{"compound": "TiVO4", "space_group": "Pmma", "method": "r²SCAN", "a-axis lattice constant [Å]": 3.818, "b lattice parameter [Å]": 3.649, "c-axis lattice parameter [Å]": 9.626, "mass per unit volume [g/cm³]": 4.032, "mean nearest-neighbor separation [Å]": 1.885, "separation of the closest pair of atoms [Å]": 1.863}
{"compound": "Cs2NaBiCl6", "space_group": "Fm-3m", "system": "O substituting for Cl, 1 in 18", "method": "HSE06", "a-axis lattice constant [Å]": 10.87, "average bond length at the dopant site (2 nearest neighbors) [Å]": 2.148, "lattice volume change on a per-atom basis [%]": -2.687}
{"compound": "tavorite LiNiSO₄F", "method": "r²SCAN", "a-axis lattice constant [Å]": 5.113, "b lattice parameter [Å]": 5.360, "c-axis lattice parameter [Å]": 7.132}
{"compound": "FeCo2B4", "space_group": "Immm", "method": "r²SCAN", "a-axis lattice constant [Å]": 2.929, "b lattice parameter [Å]": 2.950, "c-axis lattice parameter [Å]": 12.30, "mass per unit volume [g/cm³]": 6.779, "mean nearest-neighbor separation [Å]": 1.901, "average nearest-neighbor distance around Fe (CN = 12) [Å]": 2.285}
{"compound": "LaIr2PdAl4", "space_group": "R-3m", "system": "Ga substituting for Al (13-fold site), 1 in 16", "method": "r²SCAN", "a-axis lattice constant [Å]": 4.237, "c-axis lattice parameter [Å]": 27.25, "average bond length at the dopant site (13 nearest neighbors) [Å]": 2.797, "lattice volume change on a per-atom basis [%]": 0.074}
{"compound": "Rh₃Pb", "space_group": "Fmmm, orthorhombic", "method": "r²SCAN", "a-axis lattice constant [Å]": 5.738, "b lattice parameter [Å]": 5.739, "c-axis lattice parameter [Å]": 7.668, "mass per unit volume [g/cm³]": 13.57, "mean nearest-neighbor separation [Å]": 2.791, "average nearest-neighbor distance around Pb (CN = 12) [Å]": 2.817}
{"compound": "Au2Zn3", "space_group": "P-3m1", "method": "r²SCAN", "a-axis lattice constant [Å]": 4.302, "c-axis lattice parameter [Å]": 5.359, "mass per unit volume [g/cm³]": 11.41, "mean nearest-neighbor separation [Å]": 2.568, "separation of the closest pair of atoms [Å]": 2.550}
{"compound": "Ca₂HfPbO₆", "space_group": "P2₁/c, monoclinic", "method": "r²SCAN", "a-axis lattice constant [Å]": 5.601, "b lattice parameter [Å]": 5.817, "c-axis lattice parameter [Å]": 9.802}
{"compound": "Zr3IrRh2Zn3", "space_group": "P31m", "method": "r²SCAN", "a-axis lattice constant [Å]": 7.235, "c-axis lattice parameter [Å]": 3.322}
{"compound": "Ti₆C₂O", "space_group": "P4₂/mnm, tetragonal", "system": "substitutional boron impurity at the carbon site (BC), 12.5% B", "method": "r²SCAN", "a-axis lattice constant [Å]": 4.997, "c-axis lattice parameter [Å]": 9.281, "average bond length at the dopant site (6 nearest neighbors) [Å]": 2.160, "lattice volume change on a per-atom basis [%]": 0.855}
{"compound": "Co2AlSi2", "space_group": "P-3m1", "system": "Mg substituting for Si, 16.7% Mg", "method": "r²SCAN", "a-axis lattice constant [Å]": 3.930, "c-axis lattice parameter [Å]": 4.671, "average bond length at the dopant site (11 nearest neighbors) [Å]": 2.639, "lattice volume change on a per-atom basis [%]": 3.861}
{"compound": "Cd2SnO4", "space_group": "Pbam", "system": "Pt substituting for Sn, 1 in 4", "method": "r²SCAN", "a-axis lattice constant [Å]": 5.581, "b lattice parameter [Å]": 9.908, "c-axis lattice parameter [Å]": 3.184, "average bond length at the dopant site (6 nearest neighbors) [Å]": 2.035, "lattice volume change on a per-atom basis [%]": -0.873}
{"compound": "Ca2Pt2GaSn3", "space_group": "Cm", "method": "r²SCAN", "a-axis lattice constant [Å]": 10.82, "b lattice parameter [Å]": 4.384, "c-axis lattice parameter [Å]": 7.379}
{"compound": "AuCoS₂", "space_group": "P6₃/mmc, hexagonal", "method": "r²SCAN", "a-axis lattice constant [Å]": 3.356, "c-axis lattice parameter [Å]": 13.81, "mass per unit volume [g/cm³]": 7.886, "mean nearest-neighbor separation [Å]": 2.264, "separation of the closest pair of atoms [Å]": 2.248}
{"compound": "In₂PSb", "space_group": "P3̄m1, trigonal", "method": "r²SCAN", "a-axis lattice constant [Å]": 4.003, "c-axis lattice parameter [Å]": 21.08, "mass per unit volume [g/cm³]": 6.511, "mean nearest-neighbor separation [Å]": 2.835, "separation of the closest pair of atoms [Å]": 2.692}
{"compound": "Cu₅Hg₂Ga", "space_group": "Fmmm, orthorhombic", "method": "r²SCAN", "remark": "doubtful: the k-mesh, or the interpolation on it, may be too coarse", "a-axis lattice constant [Å]": 5.917, "b lattice parameter [Å]": 6.080}